Calculated properties

formula, symmetry, system, theory, defect formation energy [eV]
Al4AsGaP4, #8, "neutral Ga self-interstitial (Ga_i), 30-site supercell, all Δμ = 0 relative to the elemental phases", SevenNet-0 (machine-learned potential), 1.88
FrO2Y, #194, "neutral vacant Fr site (Va_Fr), 32-site supercell, all Δμ = 0 relative to the elemental phases", GGA-PBEsol, 2.08